clean AlN(11-20) surface, reaction GaCl3(g) → GaCl2* + Cl* (dissociative adsorption; GaCl2 goes to the Al atom and Cl to the N atom) at two bonded surface atoms (bare Al and bare N), 1.07 nm² cell
functional: r²SCAN+rVV10
change in the cell's outward dipole (at the transition state, from the surface before the step): -0.30 e Å

Cl-terminated Si(100)-(2×1) (one Cl per dimer atom), etch step (*Si)2(*SiCl)SiCl + ClF(g) → (*Si)2SiClF + *SiCl2 (ClF breaking the Si-Si dimer bond), 1.18 nm² cell
functional: r²SCAN+rVV10
change in the cell's outward dipole (at the transition state, from the surface before the step): -0.08 e Å
Hirshfeld charge of the reacting F atom (at the transition state): -0.10 e
Hirshfeld charge of the reacting Cl atom (at the transition state): 0.10 e

α-cristobalite SiO2(101) with 4.9 single silanols per nm², etch step (*O)SiF(CH3)2 + HF(g) + H2O(g) → *OH + H2O(g) + SiF2(CH3)2(g) (HF breaking the last Si-O back bond, with H2O as the proton's relay), 1.63 nm² cell
functional: r²SCAN+rVV10
change in the cell's outward dipole (after the step, with any gaseous product gone, from the surface before the step): -0.32 e Å

Cl-covered Si0.5Ge0.5(100) surface (2×1, 1 Cl on each dimer atom), etch step (*Si)SiCl3 + HCl(g) → *SiH + SiCl4(g) (HCl breaking the last Si-Si back bond; once the site has reacted with 2 HCl), at the Si that starts bonded to Cl at 2.04, Cl at 2.04, Cl at 2.04 and Si at 2.38 Å, whose 2.38 Å bond breaks, 1.22 nm² cell
functional: r²SCAN+rVV10
remark: includes the strain of a crowded layer; may include the relief of strain in an etched pit; one random arrangement of the alloy
change in the cell's outward dipole (after the step, with any gaseous product gone, from the surface before the step): -0.01 e Å

Ge(111), with one H on each top Ge atom, etch step (*Ge)SiBr3 + HF(g) + H2O(g) → *GeH + H2O(g) + SiBr3F(g) (HF breaking the last Si-Ge back bond, with H2O as the proton's relay), 1.25 nm² cell
functional: r²SCAN+rVV10
change in the cell's outward dipole (after the step, with any gaseous product gone, from the surface before the step): 0.18 e Å